DFT results

methylated amorphous SiO2 with 2.8 Si-CH3/nm² and 1.4 OH/nm² (model of SiOCH), reaction O-H* + RuCpEt(CO)2 → O-RuEt(CO)2* + CpH (RuCpEt(CO)2 = dicarbonyl(cyclopentadienyl)(ethyl)ruthenium) at a full inhibitor layer of acetic acid (bound by AcOH + OH* → C2H3O2* + H2O; 0.7 per nm²), at a gas pressure of 10 Pa, in a 1.45 nm² simulation cell by transition-state theory on HSE06-D3(BJ)//r²SCAN+rVV10 (remark: not checked against measurements; one patch of a glass that a learned potential made; the slab may have a lower form; with estimated vibrations) → common logarithm of the net per-site reaction rate in s⁻¹ at 150 °C, competition from other reactions ignored -19.1, common logarithm of the net per-site reaction rate in s⁻¹ at 250 °C, competition from other reactions ignored -14.8, common logarithm of the net per-site reaction rate in s⁻¹ at 350 °C, competition from other reactions ignored -11.9
NH2/NH-terminated amorphous Si3N4 (4.3 NH2/nm², 4.3 NH/nm²), reaction N-H* + Ru(acac)3 → N-Ru(acac)2* + Hacac (Ru(acac)3 = tris(acetylacetonato)ruthenium), at a gas pressure of 10 Pa, in a 2.33 nm² simulation cell by transition-state theory on HSE06-D3(BJ)//r²SCAN+rVV10 (remark: r2SCAN+rVV10 missed its lab check on sticking probabilities; its edge-sharing tetrahedra may be unusually reactive; one patch of a glass that a learned potential made; the slab has a lower form) → common logarithm of the net per-site reaction rate in s⁻¹ at 150 °C, competition from other reactions ignored -8.8, common logarithm of the net per-site reaction rate in s⁻¹ at 250 °C, competition from other reactions ignored -7.8, common logarithm of the net per-site reaction rate in s⁻¹ at 350 °C, competition from other reactions ignored -7.2, common logarithm of the net per-site reaction rate in s⁻¹ at 450 °C, competition from other reactions ignored -6.7
pristine W(110), reaction Hf(NMe2)4 → C8H23HfN4* + H* (by C-H scission; Hf(NMe2)4 = tetrakis(dimethylamido)hafnium) at a full inhibitor layer of methanesulfonic acid (bound by MeSO3H → CH3SO3* + ½ H2; 6.1 per nm²), at a gas pressure of 10 Pa, in a 1.48 nm² simulation cell by transition-state theory on r²SCAN+rVV10 (remark: not checked against measurements; a product has no bond to the surface, and might desorb; an inhibitor lifts off the surface, over an unknown barrier; an unconfirmed saddle; assumes that the H is carried off; includes a rearrangement of the surface; the inhibitors move aside, over an unknown barrier; with estimated vibrations) → common logarithm of the net per-site reaction rate in s⁻¹ at 150 °C, competition from other reactions ignored -12.9, common logarithm of the net per-site reaction rate in s⁻¹ at 250 °C, competition from other reactions ignored -11.7, common logarithm of the net per-site reaction rate in s⁻¹ at 350 °C, competition from other reactions ignored -10.9
amorphous HfO2 surface with an OH density of 6.7 nm⁻², reaction [CH3O3S]* + HfCp(NMe2)3 → NMe2* + [CH3O3S]Hf(C5H5)(NMe2)2* (HfCp(NMe2)3 = (cyclopentadienyl)tris(dimethylamido)hafnium) at a full inhibitor layer of methanesulfonic acid (bound by MeSO3H + OH* → CH3SO3* + H2O; 4.2 per nm²), at a gas pressure of 10 Pa, in a 1.19 nm² simulation cell by transition-state theory on HSE06-D3(BJ)//r²SCAN+rVV10 (remark: not checked against measurements; from a constrained structure, not a true saddle; in the adsorbed product the ligand only bridges to the surface; one patch of a glass that a learned potential made; other bonds change too; the product can fall back, so it assumes a further step that takes 1 s; with estimated vibrations) → common logarithm of the net per-site reaction rate in s⁻¹ at 150 °C, competition from other reactions ignored -21.4, common logarithm of the net per-site reaction rate in s⁻¹ at 250 °C, competition from other reactions ignored -18.7, common logarithm of the net per-site reaction rate in s⁻¹ at 350 °C, competition from other reactions ignored -17.5
amorphous Al2O3 with 7.2 OH per nm², reaction C6H6N* + H2 → aniline + H* at a full inhibitor layer of aniline (bound by aniline + OH* → C6H6N* + H2O; 4.5 per nm²), 1.11 nm² cell, gas at 10 Pa by transition-state theory on r²SCAN+rVV10 (remark: this method missed its lab check on layers' densities and losses; one patch of a glass that a learned potential made; the loss may only thin the layer; the slab has a lower form) → common logarithm of the net per-site reaction rate in s⁻¹ at 150 °C, competition from other reactions ignored -17.8, common logarithm of the net per-site reaction rate in s⁻¹ at 250 °C, competition from other reactions ignored -13.8, common logarithm of the net per-site reaction rate in s⁻¹ at 350 °C, competition from other reactions ignored -11.2, common logarithm of the net per-site reaction rate in s⁻¹ at 450 °C, competition from other reactions ignored -9.2
pristine Mo(110), reaction SiH2(NEt2)2 → SiH(NEt2)2* + H* (SiH2(NEt2)2 = bis(diethylamino)silane), at a gas pressure of 10 Pa, in a 1.12 nm² simulation cell by transition-state theory on rev-vdW-DF2//r²SCAN+rVV10 (remark: this method missed its lab check on sticking probabilities; an upper limit; crowded by its periodic images; no saddle was found) → common logarithm of the net per-site reaction rate in s⁻¹ at 150 °C, competition from other reactions ignored 4.3, common logarithm of the net per-site reaction rate in s⁻¹ at 250 °C, competition from other reactions ignored 4.2, common logarithm of the net per-site reaction rate in s⁻¹ at 350 °C, competition from other reactions ignored 4.2, common logarithm of the net per-site reaction rate in s⁻¹ at 450 °C, competition from other reactions ignored 4.2
Ru(0001), with a quarter layer of O in hcp hollows (2×2), reaction SiMe3(NMe2) → C5H14NSi* + H* (by C-H scission, on the surface's metal atoms; SiMe3(NMe2) = (dimethylamino)trimethylsilane), 1.01 nm² cell, gas at 10 Pa by transition-state theory on r²SCAN+rVV10 (remark: this method missed its lab check on sticking probabilities; assumes that the H is carried off) → common logarithm of the net per-site reaction rate in s⁻¹ at 150 °C, competition from other reactions ignored 4.4, common logarithm of the net per-site reaction rate in s⁻¹ at 250 °C, competition from other reactions ignored 4.3, common logarithm of the net per-site reaction rate in s⁻¹ at 350 °C, competition from other reactions ignored 4.3, common logarithm of the net per-site reaction rate in s⁻¹ at 450 °C, competition from other reactions ignored 4.1
TiN (100), bare, reaction [C6H6N]* + Mo(C6H6)2 → [C6H6N]Mo(C6H6)* + C6H6 at a full inhibitor layer of aniline (bound by aniline → C6H6N* + ½ H2; 4.5 per nm²), at a gas pressure of 10 Pa, in a 1.78 nm² simulation cell by transition-state theory on rev-vdW-DF2//r²SCAN+rVV10 (remark: not checked against measurements; a structure isn't fully relaxed; from a constrained structure, not a true saddle; the final products' energy is unknown; with estimated vibrations) → common logarithm of the net per-site reaction rate in s⁻¹ at 150 °C, competition from other reactions ignored -63.6, common logarithm of the net per-site reaction rate in s⁻¹ at 250 °C, competition from other reactions ignored -51.4, common logarithm of the net per-site reaction rate in s⁻¹ at 350 °C, competition from other reactions ignored -43.1